DFT results

## Bi$_2$Sn$_3$ [#164], (0001) face, 14.0 Å film
r2SCAN+SOC results
remark: doubtful: it includes the strain energy of another functional's geometry
surface energy γ: 0.13 J/m^2

## hafnon (HfSiO$_4$), (110) face, 7.0 Å film
PET-MAD-S 1.6 (machine-learned potential) results
surface energy γ: 1.53 J/m^2

## rutile GeO$_2$ [#136], (110) face, 9.4 Å film
PBE results
remark: doubtful: it includes the strain energy of another functional's geometry
surface energy γ: 0.93 J/m^2

## ZnBeO$_2$ [#122], (110) face, 9.0 Å film
PBE+D3(BJ) results
remark: doubtful: it includes the strain energy of another functional's geometry
surface energy γ: 1.47 J/m^2

## MoNi [P4/nmm], (110) surface, 11.1 Å film
PBE results
surface energy γ: 2.20 J/m^2

## MoSi2-type Zr2Pd [I4/mmm], (100) surface, 6.6 Å film
MACE-MPA-0 (machine-learned potential) results
surface energy γ: 1.80 J/m^2

## Mo$_2$CSi [#31], (100) face, 7.5 Å film
PBEsol results
surface energy γ: 2.91 J/m^2

## ZnNaP [#129], (100) face, 10.0 Å film
PBE+D3(BJ) results
remark: doubtful: it includes the strain energy of another functional's geometry
surface energy γ: 0.84 J/m^2

## thortveitite-type Cd$_2$As$_2$O$_7$, (110) face, 11.1 Å film
PBE results
surface energy γ: 0.35 J/m^2

## ZrN [P63/mmc], (10-10) surface, 11.0 Å film
PBEsol results
surface energy γ: 1.75 J/m^2

## Pb$_5$S$_4$Se [#12], (010) face, 8.6 Å film
rSCAN results
remark: doubtful: it includes the strain energy of another functional's geometry
surface energy γ: 0.29 J/m^2

## Co2GeS2Se [P21], (001) surface, 16.6 Å film
PBE results
remark: doubtful: it includes the strain energy of another functional's geometry
surface energy γ: 0.62 J/m^2

## Nb [#229], (111) face, 5.6 Å film
PET-OMat-S (machine-learned potential) results
surface energy γ: 2.28 J/m^2
measured: Nb (Im-3m): mean surface energy = 2.1 J/m² (high temperature, printed temperature unit doubtful)

## MnP-type NiSi [Pnma], (001) surface, 8.5 Å film
PET-OMat-S (machine-learned potential) results
surface energy γ: 1.81 J/m^2

## BiNbLi$_2$O$_6$ [#148], (11$\bar{2}$0) face, 10.4 Å film
PBE results
remark: doubtful: it includes the strain energy of another functional's geometry
surface energy γ: 0.83 J/m^2

## AlGaO$_3$ [#148], (0001) face, 13.3 Å film
PBEsol results
surface energy γ: 1.12 J/m^2